Calculated properties

Formula  Symmetry  Case  Functional  Result
In3Ga2As5  I-4m2, No. 119  -  r2SCAN  theoretical density 5.457 g/cc; average distance from each atom to its closest neighbor 2.544 Å; unit cell dimension a 4.187 Å; c lattice constant 29.80 Å; mean bond length between the As site and its 4 nearest neighbours 2.571 Å
CeCO  C2/m, No. 12  -  PBEsol  mean bond length between the Ce site and its 4 nearest neighbours 2.335 Å
CsFeO6I  P312  at 5 GPa  r2SCAN  max. atomic spin moment ms 1.785 μ_B; median ħω of optical transitions 5.617 eV
Ga4Al4P5As3  P3m1, No. 156  -  r2SCAN  orientationally averaged effective hole mass (harmonic average) 0.314 m0
AgCrRh2  P4/mmm, No. 123  with the lattice vectors of MgCrRh2  r2SCAN-L  calculated electronic band gap 0.00 eV
Ba3ZnP2O  P4/mmm, No. 123  -  HSE06  heat of formation -1.33 eV per atom
BaSrHf2O6  P4/mmm  -  PBEsol  mean atomic volume 14.0 Å³ per atom
La6LuSe8  Fm-3m  -  PET-OMat-S (machine-learned potential)  mean atomic volume 29.7 Å³ per atom
Hf2MnFeIr2Al2  P-4m2, No. 115  -  PBEsol  B0 211 GPa
Re2SSeTe2  P3m1  -  TASK  DOS near EF (about ±0.2 eV) 0.848 states/eV per atom
Y2Pt4CdGa  P-3m1, No. 164  -  PBEsol  mean atomic volume 18.9 Å³ per atom
La3Cu2Zn4  C2/m, No. 12  -  HISS  DOS near EF (about ±0.2 eV) 0.662 states/eV per atom
BaSrSi4  P2/m  -  SevenNet-0 (machine-learned potential)  lowest zone-center optical phonon frequency (negative if imaginary) 61.04 cm⁻¹
In4Al2N3Sb3  P3m1, No. 156  -  LDA  DOS near EF (about ±0.4 eV) 0.321 states/eV per atom
C4H12F4O2Se2Sn2  P-1  at 2 GPa  HSE06+D3(BJ)  calculated electronic band gap 4.63 eV
Sn2Si4GeC  Pm, No. 6  -  r2SCAN  minimum distance from Si to its nearest neighbors 1.936 Å; distance from Si to its farthest first-shell neighbor 2.634 Å